Calculations on the O-site N dopant in amorphous InGaZnO (In/Ga/Zn = 1/1/4) (at an O site originally bonded to Ga at 1.82 Å, Zn at 1.89 Å, Zn at 1.92 Å, Fermi level at the conduction band minimum, against ½N2 and ½O2) with HSE (remark: a learned potential made the glass; not checked against measurements, and a related check on crystals missed; one site in one model) yield a formation energy in charge state +1 of 6.12 eV and a formation energy in charge state -1 of 4.52 eV.
Calculations on the Mo2N(001) slab (β phase, Mo/N termination) with Mo(NH2)(HF)F adsorbed with optB88-vdW//rev-vdW-DF2 (remark: the same calculation in rev-vdW-DF2 missed its lab check) yield a formation energy ΔEf with respect to solid molybdenum and gaseous HF, NH3 and H2 of -2.41 eV.
With RPBE//rev-vdW-DF2, we obtain for CH3CHCHC on Al-terminated Al3Ti(110) (remark: the same calculation in rev-vdW-DF2 missed its lab check) an E_f (vs. CH4(g), H2(g)) of 5.11 eV.
With RPBE on r2SCAN geometries, we obtain for a neutral V_Ta center in Ta4N3 [I4/mmm] (an ordered alloy, rich limits set by the pure elements or spontaneous vacancies, ignoring other compounds) (remark: not checked against measurements) an energy of formation at Ta-rich chemical potentials of 0.09 eV and an energy of formation at N-rich chemical potentials of 0.00 eV.
With DD-PBE0, we obtain for the O-site Cl dopant in amorphous InGaZnO (In/Ga/Zn = 5/1/3) (at an O site originally bonded to Ga at 1.88 Å, In at 2.16 Å, In at 2.18 Å, In at 2.23 Å, Fermi level at the conduction band minimum, against ½Cl2 and ½O2) (remark: a learned potential made the glass; not checked against measurements; one site in one model) a formation energy in charge state +1 of 2.99 eV and a formation energy in charge state -1 of 4.20 eV.
Calculations on O_i defect in amorphous In-Zn oxide, cation ratio In:Zn = 1:5 (at a site where it rests at charge 0 as a peroxide ion, with O bonded to Zn at 1.99 Å, Zn at 2.01 Å, Zn at 2.30 Å, and O bonded to Zn at 1.96 Å, Zn at 2.05 Å, Fermi level at the conduction band minimum, against ½O2) with r²SCAN (remark: a learned potential made the glass; not checked against measurements, and a related check on crystals missed; one site in one model) yield a formation energy in charge state 0 of 0.72 eV.
With r²SCAN, we obtain for O interstitial in amorphous InGaZnO4 (cooling rate 270 K/ps) (at a site where it rests at charge 0 as a peroxide ion, with O bonded to Ga at 1.95 Å, Zn at 2.02 Å, and O bonded to Zn at 1.95 Å, In at 2.15 Å, Fermi level at the conduction band minimum, against ½O2) (remark: a learned potential made the glass; not checked against measurements, and a related check on crystals missed; one site in one model) a formation energy in charge state 0 of 0.56 eV and a formation energy in charge state -2 of -1.18 eV.
With RPBE//rev-vdW-DF2, we obtain for adsorbed CHCHO on Rh(111) (remark: the same calculation in rev-vdW-DF2 missed its lab check) a reaction energy to form it from the gases CH4, H2O and H2 of 3.18 eV.
With r2SCAN+rVV10//rev-vdW-DF2, we obtain for Ti(N(CH3)2)2NCl adsorbed on N/Ti-terminated TiN(100) (remark: the same calculation in rev-vdW-DF2 missed its lab check) a ΔE_form, energy zero set by solid Ti and CH4, NH3, HCl and H2 gases of -1.83 eV.
With RPBE//rev-vdW-DF2, we obtain for CH3CH2C on Al-terminated Al3Ta(110) (remark: the same calculation in rev-vdW-DF2 missed its lab check) an E_f (vs. CH4(g), H2(g)) of 3.48 eV.
Calculations on adsorbed cyclo[CCHCHCHCH] on the Si-terminated Mo3Si(110) surface with r2SCAN+rVV10//rev-vdW-DF2 (remark: the same calculation in rev-vdW-DF2 missed its lab check) yield an E_f (vs. CH4(g), H2(g)) of 6.07 eV.
Calculations on atomic N adsorbed on Ir(111) precovered with 5.8 NH per nm² (1.03 nm² cell) with optB88-vdW//rev-vdW-DF2 (remark: the same calculation in rev-vdW-DF2 missed its lab check on clean surfaces) yield an E_f (vs. NH3(g), H2(g)) of 1.19 eV and a ΔE_ads relative to the clean surface (positive = weaker adsorption) of 0.67 eV.
With r²SCAN, we obtain for the O-site F dopant in amorphous InGaZnO (In/Ga/Zn = 5/1/6) (at an O site originally bonded to Ga at 1.87 Å, Zn at 2.02 Å, Zn at 2.10 Å, Zn at 2.14 Å, Fermi level at the conduction band minimum, against ½F2 and ½O2) (remark: a learned potential made the glass; not checked against measurements; one site in one model; may include the glass's own relaxation; in a larger cell the conduction band may take its electrons) a formation energy in charge state -1 of 0.07 eV.
With HISS, we obtain for Cl_i defect in amorphous In-Ga oxide, cation ratio In:Ga = 2:1 (at a site where it rests at charge -1 as a chloride ion, with Cl bonded to In at 2.54 Å, In at 2.66 Å, In at 2.68 Å, Fermi level at the conduction band minimum, against ½Cl2) (remark: a learned potential made the glass; not checked against measurements; one site in one model) a formation energy in charge state -1 of -1.07 eV.
With r²SCAN, we obtain for an O vacancy in the near-interface region of SiO2 on strained Si0.75Ge0.25(110) (matched to Si) (5.5 Å into the amorphous SiO2 from interface 2, at a site bonded to 2 Si, Fermi level at the VBM of Si0.75Ge0.25, against O2 molecules) (remark: one site in one model; not checked against measurements) a defect formation energy in charge state +1 of 8.15 eV and a defect formation energy in charge state 0 of 6.15 eV.
With RPBE//rev-vdW-DF2, we obtain for Ir(CO) on the mixed aluminum/iridium-terminated IrAl (110) surface (remark: the same calculation in rev-vdW-DF2 missed its lab check) a formation energy ΔEf with respect to solid iridium and gaseous CH4, H2O and H2 of 2.19 eV.
With r2SCAN+rVV10//rev-vdW-DF2, we obtain for CH3CH2CH2CH bound to the silicon-terminated (10-11) face of hexagonal-phase MoSi2 (remark: the same calculation in rev-vdW-DF2 missed its lab check) an E_f (vs. CH4(g), H2(g)) of 2.32 eV.
Calculations on the cyclo-C(CH3)N(CH3)SiN(CH3) adsorption structure on Ru(10-11) with rev-vdW-DF2 (remark: this method missed its lab check) yield a formation energy w.r.t. CH4(g) + NH3(g) + SiH4(g) + H2(g) of 0.99 eV.
Calculations on interstitial F in amorphous In2O3 (at a site where it rests at charge -1 as a fluoride ion, with F bonded to In at 2.24 Å, In at 2.40 Å, In at 2.41 Å, In at 2.58 Å, Fermi level at the conduction band minimum, against ½F2) with HISS (remark: a learned potential made the glass; not checked against measurements; one site in one model) yield a formation energy in charge state -1 of -4.16 eV.
With HSE, we obtain for H_i point defect near the interface of a-SiO2 on a-InGaZnO4 (4.1 Å into the amorphous SiO2 from interface 2, bonded to 1 O at charge +1, bonded to 1 Si at charge -1, Fermi level at the VBM of amorphous InGaZnO4, against H2 molecules) (remark: one site in one model; not converged with the cell's size; not checked against measurements) a defect formation energy in charge state -1 of 4.72 eV.
Calculations on interstitial fluorine in amorphous indium gallium zinc oxide (In:Ga:Zn = 10:1:1) (at a site where it rests at charge -1 as a fluoride ion, with F bonded to In at 2.24 Å, Zn at 2.42 Å, In at 2.50 Å, In at 2.64 Å, Fermi level at the conduction band minimum, against ½F2) with DD-PBE0 (remark: a learned potential made the glass; not checked against measurements; one site in one model) yield a formation energy in charge state -1 of -3.45 eV.
Calculations on near-interfacial oxygen vacancy in the Si4O5N2/Si(001) system (0.3 Å into the amorphous Si4O5N2 from interface 1, at a site bonded to 2 Si, Fermi level at the VBM of Si, against O2 molecules) with HSE (remark: one site in one model; not checked against measurements) yield a defect formation energy in charge state 0 of 4.65 eV.
With r²SCAN, we obtain for substitutional F on the O site in amorphous In-Ga-O (In:Ga = 3:1) (at an O site originally bonded to Ga at 1.93 Å, In at 2.14 Å, In at 2.16 Å, In at 2.27 Å, Fermi level at the conduction band minimum, against ½F2 and ½O2) (remark: a learned potential made the glass; not checked against measurements; one site in one model; in a larger cell the conduction band may take its electrons) a formation energy in charge state -1 of 1.78 eV.
With HSE06 (relaxed in HSE06), we obtain for (O2)_i in amorphous In–Ga–Zn–O (In:Ga:Zn = 1:2:1) (at a site beside a void where it rests at charge 0 as a triplet O2 molecule, with O bonded to no metal, and O bonded to no metal, Fermi level at the conduction band minimum, against O2 gas) (remark: a learned potential made the glass; not checked against measurements, and a related check on crystals missed; without dispersion; one site in one model) a formation energy in charge state 0 of 0.81 eV and a formation energy in charge state -1 of 0.01 eV.